DFT results

r2SCAN+rVV10 predicts that K2NaSnCl5 in Cmc21 has a mean net atomic charge of K from Bader analysis of 0.87 e, a mean net atomic charge of Na from Bader analysis of 0.88 e, a mean net atomic charge of Sn from Bader analysis of 1.29 e and a mean net atomic charge of Cl from Bader analysis of -0.78 e. r2SCAN meta-GGA gives orthorhombic SrMg4Zn in Pmma, #51 a mean net atomic charge of Sr from Bader analysis of 1.24 e, a mean net atomic charge of Mg from Bader analysis of 0.60 e and a mean net atomic charge of Zn from Bader analysis of -3.65 e. r2SCAN+U+rVV10 predicts that hexagonal CsNiCl3 in P63/mmc, #194 has a mean net atomic charge of Cs from Bader analysis of 0.88 e, a mean net atomic charge of Ni from Bader analysis of 1.16 e and a mean net atomic charge of Cl from Bader analysis of -0.68 e. r2SCAN+rVV10 predicts that triclinic C12H26N2O10 in P-1, #2 has a mean net atomic charge of C from Bader analysis of 0.70 e, a mean net atomic charge of H from Bader analysis of 0.25 e, a mean net atomic charge of O from Bader analysis of -1.26 e and a mean net atomic charge of N from Bader analysis of -1.15 e. r2SCAN+rVV10 gives monoclinic Nb2NiSe4S2 in C2/m, #12 a mean net atomic charge of Ni from Bader analysis of 0.34 e, a mean net atomic charge of Nb from Bader analysis of 1.79 e, a mean net atomic charge of Se from Bader analysis of -0.57 e and a mean net atomic charge of S from Bader analysis of -0.83 e. r2SCAN meta-GGA predicts that cubic ordered Zr0.5Ti0.5Co2 in F-43m, #216 has a mean net atomic charge of Zr from Bader analysis of 1.45 e, a mean net atomic charge of Ti from Bader analysis of 1.30 e and a mean net atomic charge of Co from Bader analysis of -0.69 e. r2SCAN meta-GGA gives orthorhombic BaCoOS in Cmcm, #63 a mean net atomic charge of Ba from Bader analysis of 1.51 e, a mean net atomic charge of Co from Bader analysis of 1.03 e, a mean net atomic charge of O from Bader analysis of -1.32 e and a mean net atomic charge of S from Bader analysis of -1.21 e. r2SCAN meta-GGA gives cubic La3Rh3Te4 in I-43d, #220 a mean net atomic charge of La from Bader analysis of 1.57 e, a mean net atomic charge of Rh from Bader analysis of -0.73 e and a mean net atomic charge of Te from Bader analysis of -0.63 e.